* cubic PbZrO3 (Pm-3m): r2SCANh magnetic moment 0.00 μB/atom
* triclinic K2GeH2 (P-1), (001) facet: r2SCAN surface energy 0.13 J/m2
* tetragonal Zn2SnS4 (I-4): r2SCANh electronic permittivity 5.38, lowest optical vibration at Γ 96 cm⁻¹, highest vibration at Γ, with the longitudinal shift 383 cm⁻¹
* cubic Li3Lu3Mo2O12 (Ia-3d): r2SCAN+U formation energy -2.81 eV/atom
* cubic Li10ZnP4 (P-43m): r2SCAN formation energy -0.73 eV/atom
* rhombohedral BaHfP2 (R-3m): HSE06 density 6.40 g/cm³, energy above competing phases 28 meV/atom
* monoclinic CsTlSn2S3 (C2), temperature: 300: Boltzmann equation in r2SCAN+rVV10 mean lattice thermal conductivity in r2SCAN with dispersion forces at 300 K 0.45 W/(m K), lattice thermal conductivity in its worst direction at 300 K by the Boltzmann equation in r2SCAN 0.32 W/(m K), ratio of the best direction's lattice thermal conductivity to the worst's at 300 K by the Boltzmann equation in r2SCAN 1.90, mean width of the phonons, as a share of their frequency, at 300 K by the Boltzmann equation in r2SCAN 5.82 %, share of the lattice thermal conductivity that is tunnelling between modes at 300 K by the Boltzmann equation in r2SCAN 34.55 %
* cubic CsUO3 (Pm-3m): r2SCAN bulk modulus 143 GPa
* cubic Ca8Pd7Ag (Pm-3m), (221) facet: PBEsol surface energy 0.90 J/m2
* hexagonal Hf3Ti (P-6m2): r2SCAN density 11.55 g/cm³, energy above competing phases 40 meV/atom, cohesive energy 5.91 eV/atom, states at Fermi level 0.70 per eV per atom
* monoclinic Si2OS3 (P2/c): r2SCAN+rVV10 density 2.07 g/cm³, energy above competing phases 62 meV/atom, cohesive energy 4.89 eV/atom
* Fe3Co2Ir3 (P4/mmm), (103) surface: r2SCAN surface energy 2.49 J/m2
* orthorhombic WSb2O6 (Fmm2): r2SCAN formation energy -1.81 eV/atom
* Cs2HfWB2O9 (Pna21): r2SCAN electronic permittivity 2.69, lowest optical vibration at Γ -10 cm⁻¹, highest vibration at Γ, with the longitudinal shift 1469 cm⁻¹
* rhombohedral ScSiTe3 (R-3): HSE06 magnetic moment 0.00 μB/atom
* hexagonal Ti5RhSb3 (P6_3/mcm), (0001) facet: PBEsol surface energy 1.44 J/m2
* orthorhombic MnFeCoNiB4 (Pmm2), (110) facet: r2SCAN surface energy 2.09 J/m2
* monoclinic Cu2O(SeO3) (copper oxyselenite) (C2/m): r2SCAN+U largest atomic moment 0.69 μB, magnetisation 0.00 T, lead of parallel spins over the best other order -16 meV per magnetic atom [observed: Cu2O(SeO3) (P213): ordered moment = 0.61 μB (for Cu, total ordered moment per Cu, two-sublattice ferrimagnetic model, neutron powder diffraction), saturation moment per atom = 0.151 μB (single crystal, 5 K, magnetometry)]
* hexagonal Zn2W3O8 (P6_3mc): HSE06 magnetic moment 0.00 μB/atom
* orthorhombic Ca3AlSb3 (Pnma), (100) facet: r2SCAN surface energy 0.46 J/m2
* orthorhombic ZnRu2Te5 (Imm2): r2SCAN+rVV10 magnetic moment 0.00 μB/atom
* rhombohedral Li2CaGe2Te4 (R-3m): HSE06 computed least direct gap 2.09 eV, computed band gap with spin-orbit coupling 1.91 eV
* monoclinic Ta2W3Si10 (C2/m): r2SCAN shear modulus 172 GPa, Young's modulus 408 GPa
* tetragonal LiPdH (P4/mmm): isotropic Eliashberg theory in r2SCAN superconducting temperature by isotropic Eliashberg theory 0.5 K
* cubic Tl2WO3(TeO3) (P2_13), (110) facet: r2SCAN surface energy 0.27 J/m2
* Se11S (P2), temperature: 600, bands: hse06, carriers: holes, doping: 19: phonons at Γ and the response to a field (r2SCAN+rVV10) static permittivity, as AMSET was given it 11.1, polar phonon's effective energy 17 meV
* YRhSi2 (Cmcm): r2SCAN+rVV10 bulk modulus 136 GPa
* cubic Fe2CoNi (Fm-3m): G0W0 from PBEsol lifetime of electrons at 2 eV by G0W0 from PBEsol 2.0 fs, inelastic mean free path of electrons at 2 eV by G0W0 from PBEsol 1.4 nm, inelastic mean free path of electrons at 5 eV by G0W0 from PBEsol 1.1 nm, lifetime of holes at 2 eV by G0W0 from PBEsol 3.1 fs, inelastic mean free path of holes at 2 eV by G0W0 from PBEsol 0.6 nm, ratio of majority to minority electrons' paths at 2 eV by G0W0 from PBEsol 20.6
* monoclinic Sr3GeS2 (C2/m), (001) facet: r2SCAN+rVV10 surface energy 0.76 J/m2
* cubic Ag3Ge5As6 (I-43m): r2SCAN shear modulus 32 GPa, Young's modulus 82 GPa
* monoclinic HfNb2Te9 (P2_1/m), wavelength: 633, thickness: 10: r2SCAN, from the optical spectrum plasma energy of the free electrons 4.17 eV
* rhombohedral SbN (antimony nitride) (R3m): r2SCAN formation energy 0.65 eV/atom